Calculated properties

According to rev-vdW-DF2, rhombohedral GaO (space group No. 166) has a formation energy of -1.52 eV/atom.

According to DFT (r2SCAN), rhombohedral Ti8C2N3 (space group No. 166) has a formation energy of -1.31 eV/atom.

At the r2SCAN+U+rVV10 level, monoclinic Ti2Mn2F15 (space group No. 4) shows a formation energy of -3.07 eV/atom.

At the DFT (r2SCAN) level, orthorhombic Mg2ScO5B (space group No. 55) shows a formation energy of -3.14 eV/atom.

According to DFT (r2SCAN), tetragonal Ta2Ti4Sr4NaKN12 (space group No. 129) has a formation energy of -1.41 eV/atom.

According to r2SCAN+rVV10, orthorhombic BiNi5TaSe (space group No. 65) has a formation energy of -0.23 eV/atom.

At the DFT (LDA) level, trigonal Sc2CsS3 (space group No. 164) shows a formation energy of -1.93 eV/atom.

According to DFT (r2SCAN), tetragonal Au3Cu4Pt13Ni7Co (space group No. 99) has a formation energy of -0.12 eV/atom.